Simulation summary

| compound | space group | system | theory | remark | result |
|---|---|---|---|---|---|
| cleavage of the ReO<sub>3</sub>–OH bond in gas-phase ReO<sub>3</sub>(OH) | - | - | r2SCAN-D4//ωB97X-D3(BJ) | not checked against measurements | BDE at 0 K 4.71 eV |
| gaseous Ge(allyl)Cl3⁻ | - | doublet, anion of: (allyl)trichlorogermane | ωB97X-D3(BJ) | - | charge on the Ge atom from Hirshfeld population analysis (HPA) 0.24 e; net charge on the allyl group from Hirshfeld population analysis -0.24 e; min. signed Hirshfeld charge on one Cl atom -0.37 e; highest q<sub>Hirshfeld</sub> among the Cl atoms -0.28 e; Hirshfeld atomic spin population of germanium 0.47; Hirshfeld spin population on the allyl ligand 0.07 |
| a shorted capacitor of wurtzite Al0.86Sc0.14N (0001) between Cu(111) electrodes | - | 8 cation planes thick, ordered alloy with zigzag chains of the rarer cation, fcc Cu strained to fit the film, abrupt single-domain model, planes counted from the interface that the polarization points away from | r2SCAN+rVV10 | not checked against measurements | polar cation–anion off-centring along the film normal in cation layer 7 0.55 Å; polar cation–anion off-centring along the film normal in cation layer 8 0.60 Å |
| Hf-doped CaTiO<sub>3</sub> perovskite (4 Hf replacing Ti per 8 f.u.) | - | one quasi-random cell, stress-free, space group P1, pseudocubic axes a ≤ b ≤ c | r2SCAN+rVV10 | this method missed its lab check; the cell is polar, so this may be a frozen ferroelectric's response | a-axis soft-mode frequency 156 cm⁻¹; frequency of the b-polarised soft phonon 192 cm⁻¹; c-axis soft-mode frequency 190 cm⁻¹; fraction of the a-axis ionic permittivity due to the soft mode 0.14; relative weight of the soft mode in the phonon part of the permittivity (E ∥ b) 0.22; relative weight of the soft mode in the phonon part of the permittivity (E ∥ c) 0.09 |
| splitting of surface-bound MoO<sub>2</sub>(NH)Br into surface-bound MoO<sub>2</sub>(NH) and one bromine adatom on the (001) face of beta-Mo<sub>2</sub>N terminated by molybdenum and nitrogen | - | - | harmonic transition-state theory on r2SCAN+rVV10//rev-vdW-DF2 | the same calculation in rev-vdW-DF2 missed its lab check on barriers; the program warned about an electronic state | log10 of the forward rate constant in s⁻¹ at 200 °C 12.0; log10 of the forward rate constant in s⁻¹ at 300 °C 12.1; log10 of the forward rate constant in s⁻¹ at 400 °C 12.2; log10 of the reverse rate constant in s⁻¹ at 300 °C, per site at unit coverages 11.2 |
| gas-phase dissociative ionization e⁻ + Mo(CO)2(CNMe) → Mo(CO)2⁺ + CNMe + 2 e⁻ | - | CNMe: methyl isocyanide | PBE0-D3(BJ)//ωB97X-D3(BJ) | not checked against measurements | 0 K thermochemical threshold energy 9.70 eV |
| CHC* dissociation into CH* and C* on Mo(110) with 6.2 preadsorbed O atoms per nm² | - | 1.12 nm² cell | r2SCAN+rVV10//rev-vdW-DF2 | not checked against measurements; the layer rearranges into a higher form than its reference, and a lower one may exist | reaction energy at infinite separation of the adsorbed species -0.33 eV |
| InAs(110) surface without adsorbates | - | reaction Sn (adatom) + In (top layer) → Sn (top layer) + In (adatom) (an adatom's exchange into the top layer), 1.57 nm² cell | transition-state theory on RPBE//r2SCAN+rVV10 | not checked against measurements | log10 of the rate coefficient for crossing the barrier, in s⁻¹, at 400 °C 6.1; log10 of the rate coefficient for crossing the barrier, in s⁻¹, at 550 °C 7.3; log10 of the rate coefficient for crossing the barrier, in s⁻¹, at 700 °C 8.1 |
| gaseous SnCl2(NMe2)2 | - | name: dichlorobis(dimethylamido)tin | binary-encounter-Bethe (BEB) theory on Hartree-Fock orbitals with an ωB97M-V threshold | not checked against measurements | maximum total electron ionization cross section σ<sub>max</sub> 24.2 Å²; electron energy E<sub>max</sub> at peak ionization cross section 74 eV |
| cubic W (tungsten) | No. 229 | freestanding 2.92 nm thick membrane with (110) surface orientation, made, 13 atomic layers | DFT (r2SCAN) | not checked against measurements | per-atom excess energy E<sub>exc</sub> vs. bulk (0 K) 0.241 eV per atom; effective surface energy γ<sub>eff</sub> at 0 K (excess energy per nominal area) 3.53 J/m2 |
| amorphous TiSi with one added Ti atom | - | relaxed from the largest voids, mean over sites | DFT (r2SCAN) | not checked against measurements; a learned potential made the glass | formation energy with μ_Ti = E(bulk Ti) -0.22 eV |
| SiH<sub>2</sub>/CoSi(100) adsorption system (Co/Si-terminated, precovered with 12.8 Si atoms nm⁻²) | - | 1.17 nm² cell | rev-vdW-DF2 | this method missed its lab check on clean surfaces | formation energy (reference species: SiH<sub>4</sub>(g), H<sub>2</sub>(g)) -0.32 eV; E<sub>ads</sub> − E<sub>ads</sub>(clean surface), positive if weaker 0.63 eV |
| AlCl3 adsorbate on hydroxylated monoclinic ZrO2(-111) with surface densities of 2.3 nm⁻² terminal OH, 2.3 nm⁻² bridging OH and 2.3 nm⁻² H2O | - | non-dissociative adsorption, θ = 0.75 nm⁻² | ωB97M-V//r2SCAN+rVV10 | not checked against measurements; distant slab atoms move, so it may depend on the cell's size; a bond of the surface opens | adsorption energy relative to ½ Al<sub>2</sub>Cl<sub>6</sub> -2.83 eV |
| MgO(111) (fluorinated, initial bridging F: 13.1 nm⁻², O replaced: 3.3 nm⁻², 2 F added per O removed) | - | removal of one surface atom as MgF2(g), 0.92 nm² cell | RPBE//r2SCAN+rVV10 | not checked against measurements; a rebuilt layer, which a real surface needn't reach; an upper bound | energy required for removal at the least strongly held site found, any ligands being taken from the surface 3.30 eV |
| initial intermediate in aqueous-phase In–P bond breaking by HBr in the InCl<sub>2</sub>(H<sub>2</sub>O)–PH<sub>2</sub> cluster model of InP | - | 3 further explicit waters, etchant at 1 mol/L, its parts already together, a path on which the metal first binds the new group; at this point: with the bond whole and a new group other than water on the metal | B3LYP-D4/C-PCM | - | interatomic distance r(In-P) for the bond to the departing group 2.517 Å; d(In–Br) of the new bond 2.591 Å; angle θ between the newly formed bond and the bond to the leaving group (LG) 120 degrees |
| Bi interstitial in hydrogenated amorphous silicon carbonitride (a-SiCN:H, 39 at.% H) | - | charge +2, Fermi level at mid-gap, mean over cells' lowest sites | HSE06 on r2SCAN geometries | not checked against measurements; the glass is a bond-switching model; the glass settled further in some cells | solution energy (atomic Bi reference) 2.05 eV |